Calculated properties

Compound; Space group; System; Theory; Remark; Result
3C-SiC; -; Ni-for-C substitution (Ni_C), q = +2, Ni displaced from the lattice site on relaxation, similar to a vacancy–interstitial complex, without phonon–carrier scattering; r2SCAN + T-matrix and Boltzmann transport; "this method missed its lab check on dopants that give free carriers; the defect's scattering is probably a little low; may not be converged in the phonon mesh"; "threshold defect concentration (10% decrease in lattice thermal conductivity κ_lat, 300 K) 2e+18 per cm³; threshold defect concentration (50% decrease in lattice thermal conductivity κ_lat, 300 K) 3.7e+19 per cm³"
cubic diamond (C); -; substitutional W atom (W_C), charge q = 0, 2S = 2; r2SCAN + T-matrix and Boltzmann transport; "this method missed its lab check; leaves out scattering by the defect's spin or reorientation"; "threshold defect concentration (10% decrease in lattice thermal conductivity κ_lat, 300 K) 1.2e+18 per cm³; threshold defect concentration (50% decrease in lattice thermal conductivity κ_lat, 300 K) 1.5e+19 per cm³"
ZnInGaO4; R3m, no. 160; Mg-for-Ga substitution (Mg_Ga), orientationally averaged, ordered configuration, -1 charge state, without scattering by free carriers; PBEsol (partly with r2SCAN force constants) + T-matrix and Boltzmann transport; "the same calculation in r2SCAN missed its lab check on dopants that give free carriers; the defect's scattering is probably a little low; the real, disordered material conducts heat much less well"; threshold defect concentration (10% decrease in lattice thermal conductivity κ_lat, 300 K) 3e+20 per cm³